Simulation summary

compound, method, remark, result, expt.
"Fm-3m Rh(100) on P-3m1 Ba3MgNb2O9(10-12), fit 2", r2SCAN+rVV10 with HSE06 band edges, this method failed a lab check: a barrier's change between two metals on one substrate, electron barrier 0.989 eV; hole barrier 3.27 eV, -
YOF (0001) covered by Mo (110), r2SCAN+rVV10 with HSE06 band edges, -, electron barrier 2.67 eV, -
TiRu (111)/Ba2Bi2O5 (10-1) contact, r2SCAN+rVV10 with HSE06 band edges, this method failed a lab check: a barrier's change between two metals on one substrate, electron barrier -0.0847 eV; hole barrier 2.81 eV, -
AuSn (10-11)/KNdTe2 (10-14) contact, r2SCAN+rVV10 with HSE06 band edges, this method failed a lab check: a barrier's change between two metals on one substrate; 4f levels left out, electron barrier 0.591 eV; hole barrier 0.998 eV, -
SnO2 (101) covered by Pd (111), r2SCAN+rVV10 with HSE06 band edges, -, electron barrier 0.322 eV, -
1L-GaSe supported on NiTe2, r2SCAN+rVV10 with HSE06 band edges, "this method failed a lab check: a barrier's change between two contacts, against spectra", electron barrier 1.17 eV; hole barrier 1.82 eV, -
Na (110)/CuBSe2 (101) contact, r2SCAN+rVV10 with HSE06 band edges, this method failed a lab check: a barrier's change between two metals on one substrate, electron barrier 1.34 eV; hole barrier 1.01 eV, -
RhSi/GaAs (001) contact, r2SCAN with HSE06 band edges, this method failed a lab check: a barrier's change between two contacts on one III–V crystal; this method failed a lab check: a barrier's change between two nitrides or other such compounds on Si or Ge, electron barrier 0.666 eV; hole barrier 0.560 eV, -
Ag (111)/SiO2 (101) (P4_12_12) contact, r2SCAN+rVV10 with HSE06 band edges, this method failed a lab check: a barrier's change between two metals on one substrate, electron barrier 3.49 eV; hole barrier 4.06 eV, "Ag on SiO2 (amorphous): Schottky barrier for electrons 4.2 eV (film, SiO2 electron affinity taken as 0.9 eV, C-V)"
CoSn2 (101)/PtO2 (110) contact, r2SCAN+rVV10 with HSE06 band edges, this method failed a lab check: a barrier's change between two metals on one substrate, electron barrier 1.02 eV; hole barrier 1.10 eV, -
Cmcm FeAl6(100) on F-43m YNiSb(110), r2SCAN+rVV10 with HSE06 band edges, this method failed a lab check: a barrier's change between two metals on one substrate, electron barrier 0.307 eV; hole barrier 0.0940 eV, -
1L-antimonene supported on Nb (110), r2SCAN+rVV10 with HSE06 band edges, "this method failed a lab check: a barrier's change between two contacts, against spectra", electron barrier 0.767 eV; hole barrier 0.702 eV, -
P4/nmm HfSiS(001) on Pnma Rb2ZnCl4(001), r2SCAN+rVV10 with HSE06 band edges, this method failed a lab check: a barrier's change between two metals on one substrate, electron barrier 2.28 eV; hole barrier 3.69 eV, -
δ-NbN (100)/Rb2O (100) contact, r2SCAN+rVV10 with HSE06 band edges, this method failed a lab check: a barrier's change between two metals on one substrate, electron barrier 2.10 eV; hole barrier 0.649 eV, -
"tetragonal YSi2 (001)/LaCuOSe (101) contact, fit 3", r2SCAN+rVV10 with HSE06 band edges, this method failed a lab check: a barrier's change between two metals on one substrate, electron barrier 1.63 eV; hole barrier 0.995 eV, -
Fm-3m Cu(100) on P2/c ScTaO4(110), r2SCAN+rVV10 with HSE06 band edges, this method failed a lab check: a barrier's change between two metals on one substrate, electron barrier 1.77 eV; hole barrier 4.03 eV, -